Relaxed structures from a DFT study of the gas-phase ligand exchange Rh(CH2CHCH2)3 + GeH4 → RhH(CH2CHCH2)2 + GeH3CH2CHCH2

They can include metastable forms and fragments. Learned potentials proposed many of the starting structures.

The products' complex (9 C, 1 Ge, 19 H and 1 Rh atoms, singlet), relaxed in ωB97X-D3(BJ):
30
pbc="F F F"
Rh -0.364 0.483 -0.148
C -0.735 1.768 1.543
H 0.131 1.718 2.208
H -1.119 2.779 1.376
C -1.665 0.686 1.532
H -2.703 0.866 1.234
C -1.176 -0.631 1.574
H -1.873 -1.455 1.393
H -0.302 -0.866 2.186
C -0.345 -1.295 -1.486
H -1.091 -2.015 -1.139
H -0.476 -0.922 -2.503
C 0.902 -1.231 -0.884
H 1.708 -0.741 -1.44
C 1.371 -2.198 0.176
H 1.883 -3.035 -0.332
H 0.519 -2.632 0.719
C -2.066 1.153 -1.572
H -3.049 1.44 -1.188
H -2.076 0.4 -2.36
C -1.015 2.08 -1.465
H -1.202 3.006 -0.912
C 0.34 1.743 -1.745
H 0.569 1.088 -2.593
H 1.103 2.495 -1.532
Ge 2.649 -1.439 1.448
H 3.486 -2.583 2.06
H 3.6 -0.482 0.711
H 1.041 0.515 0.541
H 1.959 -0.693 2.6

The products' complex (9 C, 1 Ge, 19 H and 1 Rh atoms, singlet), relaxed in ωB97X-D3(BJ):
30
pbc="F F F"
Rh 0.122 0.592 0.186
C 0.743 0.943 2.391
H 1.435 0.131 2.617
H 1.052 1.933 2.739
C -0.628 0.696 2.216
H -1.323 1.532 2.343
C -1.114 -0.483 1.58
H -2.189 -0.555 1.392
H -0.624 -1.438 1.792
C 0.063 -2.485 -0.835
H -0.181 -2.837 0.177
H 0.62 -3.301 -1.326
C 0.963 -1.275 -0.79
H 1.272 -0.903 -1.772
C 1.745 -0.938 0.303
H 2.666 -0.364 0.184
H 1.656 -1.522 1.224
C -0.914 2.43 -0.253
H -1.483 2.925 0.54
H -1.462 2.31 -1.19
C 0.498 2.639 -0.293
H 0.989 3.17 0.529
C 1.278 1.885 -1.184
H 0.893 1.632 -2.176
H 2.368 1.92 -1.088
Ge -1.597 -2.237 -1.841
H -1.324 -1.367 -3.081
H -0.731 0.195 -1.062
H -2.707 -1.605 -0.994
H -2.086 -3.621 -2.324
